Computed values

Task: estimate the rev-vdW-DF2 result for the reaction AlH(acac)* → AlH* + acac* on Al-terminated θ-CuAl2(001) (acac: acetylacetonate).
Answer: Al-O distance in the transition state (breaking bond) 2.79 Å, magnitude of the transition state's imaginary frequency (rigid slab) 46 cm-1 and zero-point correction to the forward barrier -0.06 eV

Task: estimate the rev-vdW-DF2 result for the reaction Al(CH3CH(CH2)CH3)(CH3CH(CH3)O)* → Al(CH3CH(CH2)CH3)* + CH3CH(CH3)O* on Al-terminated γ-TiAl(110).
Answer: Al-O distance in the transition state (breaking bond) 2.93 Å, magnitude of the transition state's imaginary frequency (rigid slab) 50 cm-1 and zero-point correction to the forward barrier -0.02 eV

Q: What does rev-vdW-DF2 give for the cleavage of the acetylacetonate ligand from adsorbed Al(C₂H₅)₂(acac) on Al/Sc-terminated Al₃Sc(111) (both fragments remaining adsorbed) (acac: acetylacetonate) (remark: DFT didn't follow the whole path)?
A: The Al-O distance in the transition state (breaking bond) is 1.88 Å, the magnitude of the transition state's imaginary frequency (rigid slab) is 63 cm-1, the net Bader charge on the adsorbate in the transition state is -1.89 e and the zero-point correction to the forward barrier is -0.02 eV.

Task: estimate the rev-vdW-DF2 result for AlH(acac)(ads) → AlH(ads) + acac(ads) on Mo(110) (acac: acetylacetonate) (remark: DFT didn't follow the whole path).
Answer: Al-O distance in the transition state (breaking bond) 2.89 Å, magnitude of the transition state's imaginary frequency (rigid slab) 64 cm-1, net Bader charge on the adsorbate in the transition state -1.16 e and zero-point correction to the forward barrier 0.00 eV

Task: estimate the rev-vdW-DF2 result for the reaction AlH(hfac)* → AlH* + hfac* on Ru(0001) (hfac: hexafluoroacetylacetonate).
Answer: Al-O distance in the transition state (breaking bond) 2.92 Å, magnitude of the transition state's imaginary frequency (rigid slab) 58 cm-1, net Bader charge on the adsorbate in the transition state -0.38 e and zero-point correction to the forward barrier -0.03 eV

Q: What does rev-vdW-DF2 give for Al–acac bond scission (Al(acac)Cl₂* → AlCl₂* + acac*) over Al/Co-terminated CoAl(110) (acac: acetylacetonate)?
A: The Al-O distance in the transition state (breaking bond) is 2.21 Å, the magnitude of the transition state's imaginary frequency (rigid slab) is 88 cm-1, the net Bader charge on the adsorbate in the transition state is -1.51 e and the zero-point correction to the forward barrier is -0.04 eV.

Task: estimate the rev-vdW-DF2 result for the reaction Al(N(CH3)2)2(dmap)* → Al(N(CH3)2)2* + dmap* on Al/Ni-terminated NiAl(110) (dmap: 1-dimethylamino-2-propoxide).
Answer: Al-O distance in the transition state (breaking bond) 3.08 Å, magnitude of the transition state's imaginary frequency (rigid slab) 125 cm-1, net Bader charge on the adsorbate in the transition state -0.53 e and zero-point correction to the forward barrier -0.02 eV

Task: estimate the rev-vdW-DF2 result for the reaction Al(acac)(CH3)* → Al(CH3)* + acac* on Rh(211) (acac: acetylacetonate) (remark: DFT didn't follow the whole path).
Answer: Al-O distance in the transition state (breaking bond) 1.98 Å, magnitude of the transition state's imaginary frequency (rigid slab) 50 cm-1, net Bader charge on the adsorbate in the transition state 0.53 e and zero-point correction to the forward barrier -0.03 eV